DFT results

When ferroelectric orthorhombic (Pca2_1) Hf₀.₅Zr₀.₅O₂(001) sandwiched between ZrN(110) electrodes under short-circuit conditions (8 cation planes thick, ordered alloy, rock-salt ZrN strained to fit the film, abrupt single-domain model, polarization counted from cubic fluorite, at the interface that the polarization points toward) is calculated with r2SCAN+rVV10 (remark: not checked against measurements; the electrode is strained by up to 6.4%; an electrode reconstructed; the film reconstructed here), the interfacial Hf–Zr contact density (Hf in the film, Zr in the electrode) is 15.1 per nm², the minimum d(Hf–Zr) across the interface (film Hf, electrode Zr) is 3.13 Å and the mean contact distance between the film's hafnium and the electrode's zirconium atoms is 3.40 Å.